Rh(CH2CHCH2)(CO)2 adsorbed on the Si-terminated (011) surface of MnP-type RhSi (axes b < a < c) with 7.6 I per nm² adsorbed beforehand, lateral cell area: 1.58 nm² / r²SCAN+rVV10//rev-vdW-DF2 (remark: the same calculation in rev-vdW-DF2 missed its lab check on clean surfaces; an adsorbed state may be short-lived) / adsorption energy (negative if bound) -0.71 eV
nickel monosilicide [Pnma, orthorhombic], S interstitial migration, resting configuration: S on an Ni site, Ni pushed out, highest-energy saddle for in-plane (100) diffusion, S bonded to 4 Si and 3 Ni, Ni atoms shifted from lattice positions / r²SCAN / Bader charge of S -1.05 e / Bader volume of S 15.5 Å³
substitutional Na on the W site in amorphous W39Si23N38, site average / r²SCAN (remark: not checked against measurements; a learned potential made the glass; some hops differ from the host atom's; only 2 sites gave a value; sites were chosen for an easy hop of the host's atom) / binding energy to a neighbouring W vacancy (positive if they attract) -0.20 eV / activation energy of the vacancy hop relative to W's own (barrier difference less binding) -0.90 eV
bilayer of GaSe-type Ga2SSe (Se-Ga-Ga-S from the bottom) on ZrS2 in AbC AccA stacking, stacking listed bottom to top, anions in uppercase, layers strained to a common in-plane lattice constant / rev-vdW-DF2 (remark: not checked against measurements) / theoretical band gap 0.6 eV